First-principles data

We ran DFT (PBEsol) on a tin substitutional on bismuth (Sn_Bi) in cubic BiIn7Au4 (#215) (1 of 4 replaced) (remark: doubtful) and found that its substitutional energy is -0.29 eV.
We ran HSE06 hybrid DFT on a cadmium substitutional on aluminum (Cd_Al) in monoclinic AlPt2Sc3 (#12) (1 of 6 replaced) and found that its substitutional energy is 0.56 eV.
We ran MACE-MPA-0 (machine-learned potential) on a vanadium substitutional on tantalum in cubic TaAu3Se4 (#215) (1 of 4 replaced) and found that its substitutional energy is 0.88 eV.
When In substituting for Cd (next to 1 S and 3 Se) in MgCd5S2Se4 (R3) (1 in 10) is calculated with HSE06 hybrid DFT (remark: doubtful: it includes the strain energy of another functional's geometry), the substitutional energy is 1.26 eV.
We ran SevenNet-l3i5 (machine-learned potential) on a lead substitutional on tin (Pb_Sn) in tetragonal Sn2Co (#140) (1 of 16 replaced) and found that its substitutional energy is 0.52 eV.
When Bi substituting for Pb in BaCaPb (Pnma) (1 in 8) is calculated with DFT (PBEsol), the substitutional energy is -0.60 eV.
We ran PET-OMAD-S (machine-learned potential) on a selenium substitutional on sulfur (Se_S) in orthorhombic LiCNS (#62) (1 of 16 replaced) and found that its substitutional energy is 0.62 eV.
We ran SCAN+rVV10 on a carbon substitutional on nitrogen (C_N) in tetragonal RaHN (#107) (1 of 8 replaced) (remark: doubtful: it includes the strain energy of another functional's geometry) and found that its substitutional energy is 3.48 eV.